{"formula": "BaGeN8Si5", "sg": "Cc", "case": "B_Si", "xc": "the study of a defect (r2SCAN, against HSE06's band edges)", "formation energy of the dopant with the Fermi level at midgap [eV]": 0.51}
{"formula": "Bi2O2S3Sr2", "sg": "C2/m", "case": "Na_Sr", "xc": "the study of a defect (r2SCAN, against HSE06's band edges)", "formation energy of the dopant with the Fermi level at midgap [eV]": 0.70}
{"formula": "Cu2Ge3I12Zn2", "sg": "C2/m", "case": "Ga_Ge", "xc": "the study of a defect (r2SCAN+rVV10, against HSE06's band edges)", "formation energy of the dopant with the Fermi level at midgap [eV]": 0.69}
{"formula": "O5Ta2", "sg": "Pnma", "case": "Zr_Ta", "xc": "the study of a defect (r2SCAN, against HSE06's band edges, with one trapped carrier's self-interaction removed)", "formation energy of the dopant with the Fermi level at midgap [eV]": 1.16}
{"formula": "FInO", "sg": "Pmmn", "case": "Zn_In", "xc": "the study of a defect (r2SCAN+rVV10, against HSE06's band edges, with one trapped carrier's self-interaction removed)", "formation energy of the dopant with the Fermi level at midgap [eV]": 1.46}
{"formula": "LaO5TiY", "sg": "Pnma", "case": "Al_Ti", "xc": "the study of a defect (r2SCAN, against HSE06's band edges)", "formation energy of the dopant with the Fermi level at midgap [eV]": 0.22}
{"formula": "Ag4Al7GaNa4O16", "sg": "P1", "case": "Be_Al", "xc": "the study of a defect (r2SCAN, against HSE06's band edges, with one trapped carrier's self-interaction removed)", "formation energy of the dopant with the Fermi level at midgap [eV]": 1.45}
{"formula": "MgBeSi2As4", "sg": "I-4", "case": "B on Si's site", "xc": "the study of a defect (r2SCAN, against HSE06's band edges)", "formation energy of the dopant with the Fermi level at midgap [eV]": 1.02}
{"formula": "AlCd2NaO4", "sg": "Pmn21", "case": "Li_Cd", "xc": "the study of a defect (r2SCAN, against HSE06's band edges, with one trapped carrier's self-interaction removed)", "formation energy of the dopant with the Fermi level at midgap [eV]": 1.21}
{"formula": "Al2P4Sr3", "sg": "C2/c", "case": "Na_Sr", "xc": "the study of a defect (r2SCAN, against HSE06's band edges)", "formation energy of the dopant with the Fermi level at midgap [eV]": -0.07}
{"formula": "BeI4Pd", "sg": "Ibam", "case": "Li_Be", "xc": "the study of a defect (r2SCAN+rVV10, against HSE06's band edges, with one trapped carrier's self-interaction removed)", "formation energy of the dopant with the Fermi level at midgap [eV]": 1.04}
{"formula": "BeBr6Pt", "sg": "P-1", "case": "Li_Be", "xc": "the study of a defect (r2SCAN+rVV10, against HSE06's band edges, with one trapped carrier's self-interaction removed)", "formation energy of the dopant with the Fermi level at midgap [eV]": 0.55}